Calculations on CuAu3(100) (Pm-3m) on a CuAlO2(01-12) (R-3m) substrate with r²SCAN+rVV10 yield a minimum distance across the interface d_min of 2.17 Å and an interface dipole barrier of 0.840 eV. With r²SCAN+rVV10, we obtain for Rh(111) (Fm-3m) on a NaI(100) (Fm-3m) substrate a minimum distance across the interface d_min of 2.74 Å and an interface dipole barrier of 1.97 eV. Calculations on PdGe(111) (Pnma) on an AgAlSe2(110) (I-42d) substrate with r²SCAN+rVV10 yield a minimum distance across the interface d_min of 2.57 Å and an interface dipole barrier of -0.492 eV. Calculations on VTc(110) (Pm-3m) on a WSe2(0001) (P63/mmc) substrate with r²SCAN+rVV10 yield a minimum distance across the interface d_min of 2.48 Å and an interface dipole barrier of 0.849 eV. With r²SCAN+rVV10, we obtain for YB12(100) (Fm-3m) on a ZnS(100) (F-43m) substrate, lattice match 2 a minimum distance across the interface d_min of 2.22 Å and an interface dipole barrier of -0.775 eV. Calculations on Cmcm Nb2B3(010) on P42/mnm MgF2(100), fit 2 with r²SCAN+rVV10 yield a minimum distance across the interface d_min of 2.28 Å and an interface dipole barrier of -0.178 eV. Calculations on TiSi2(010) (Fddd) on a SrCuAs(0001) (P63/mmc) substrate with r²SCAN+rVV10 yield a minimum distance across the interface d_min of 3.13 Å and an interface dipole barrier of 2.31 eV. Calculations on Cmcm NaAlF4(010) on Fd-3m C(110) with r²SCAN+rVV10 yield a minimum distance across the interface d_min of 2.82 Å. With r²SCAN+rVV10, we obtain for Fm-3m TiN(100) on C2/c MgGeO3(110) a minimum distance across the interface d_min of 2.08 Å and an interface dipole barrier of -0.872 eV. Calculations on CoAl(110) (Pm-3m) on a Cu3NbSe4(110) (P-43m) substrate with r²SCAN+rVV10 yield a minimum distance across the interface d_min of 2.26 Å and an interface dipole barrier of -0.933 eV. Calculations on TaN(100) (Fm-3m) on a KCl(100) (Fm-3m) substrate, lattice match 2 with r²SCAN+rVV10 yield a minimum distance across the interface d_min of 2.82 Å and an interface dipole barrier of 1.03 eV. With r²SCAN+rVV10, we obtain for MnPd(101) (P4/mmm) on a Si2N2O(110) (Cmc21) substrate a minimum distance across the interface d_min of 2.04 Å and an interface dipole barrier of -0.380 eV. Calculations on Ag(111) (Fm-3m) on a NaTmS2(0001) (R-3m) substrate with r²SCAN+rVV10 yield a minimum distance across the interface d_min of 2.87 Å and an interface dipole barrier of 1.61 eV. With r²SCAN+rVV10, we obtain for Ta2Te3(20-1) (C2/m) on a BiOF(001) (P4/nmm) substrate a minimum distance across the interface d_min of 3.08 Å and an interface dipole barrier of -0.0528 eV. Calculations on W(110) (Im-3m) on a CoAsS(010) (Pca21) substrate with r²SCAN+rVV10 yield a minimum distance across the interface d_min of 2.35 Å and an interface dipole barrier of 0.124 eV. Calculations on TiSi(210) (Pnma) on a SnSe(010) (Cmcm) substrate with r²SCAN+rVV10 yield a minimum distance across the interface d_min of 2.68 Å and an interface dipole barrier of 0.458 eV. With r²SCAN+rVV10, we obtain for C(110) (Fd-3m) on a SrV2O6(001) (Pnma) substrate a minimum distance across the interface d_min of 1.42 Å. Calculations on Ag(100) (Fm-3m) on a GeS(100) (Pnma) substrate, lattice match 2 with r²SCAN+rVV10 yield a minimum distance across the interface d_min of 2.63 Å and an interface dipole barrier of 0.191 eV. With r²SCAN+rVV10, we obtain for P-6m2 MoC(10-10) on F-43m AlAs(110) a minimum distance across the interface d_min of 1.96 Å and an interface dipole barrier of 1.01 eV. With r²SCAN+rVV10, we obtain for NbSe3(001) (P21/m) on a ZnSe(110) (F-43m) substrate a minimum distance across the interface d_min of 2.52 Å and an interface dipole barrier of -0.395 eV. With r²SCAN+rVV10, we obtain for TiN(100) (Fm-3m) on a MgV2O6(201) (C2/m) substrate a minimum distance across the interface d_min of 1.83 Å and an interface dipole barrier of -3.12 eV. Calculations on Fm-3m TiN(100) on Pm-3m CsAu(100) with r²SCAN+rVV10 yield a minimum distance across the interface d_min of 2.71 Å and an interface dipole barrier of -0.983 eV. With r²SCAN+rVV10, we obtain for Ag(111) (Fm-3m) on a TeO3(0001) (R-3c) substrate a minimum distance across the interface d_min of 2.23 Å and an interface dipole barrier of -3.46 eV. Calculations on TiN(100) (Fm-3m) on a P(010) (Cmce) substrate with r²SCAN+rVV10 yield a minimum distance across the interface d_min of 2.76 Å and an interface dipole barrier of -1.56 eV. Calculations on P6/mmm ScB2(0001) on P6322 SrTa4O11(10-12) with r²SCAN+rVV10 yield a minimum distance across the interface d_min of 2.08 Å. Calculations on SrHg(110) (Pm-3m) on a CaSnO3(001) (Pnma) substrate with r²SCAN+rVV10 yield a minimum distance across the interface d_min of 2.39 Å and an interface dipole barrier of -1.25 eV. Calculations on CoO(100) (Fm-3m) on a CoCr2O4(100) (Fd-3m) substrate with r²SCAN+rVV10 yield a minimum distance across the interface d_min of 1.92 Å and an interface dipole barrier of -1.55 eV. With r²SCAN+rVV10, we obtain for Fddd TiGe2(010) on Pnnm FeP2(001), fit 4 a minimum distance across the interface d_min of 2.24 Å and an interface dipole barrier of -0.354 eV. Calculations on Fm-3m Na2S(111) on Pn-3m SiC2N4(111) with r²SCAN+rVV10 yield a minimum distance across the interface d_min of 2.08 Å. Calculations on Fm-3m Rh(111) on P63/mmc BaAgP(11-20), fit 2 with r²SCAN+rVV10 yield a minimum distance across the interface d_min of 2.29 Å and an interface dipole barrier of 2.44 eV. Calculations on WC(11-20) (P-6m2) on a SrCO3(100) (Pnma) substrate with r²SCAN+rVV10 yield a minimum distance across the interface d_min of 2.09 Å and an interface dipole barrier of 1.73 eV. With r²SCAN+rVV10, we obtain for R-3m Y2C(10-14) on P21 HfZrO4(001) [ferroelectric hafnia (100)] a minimum distance across the interface d_min of 2.23 Å and an interface dipole barrier of -1.22 eV.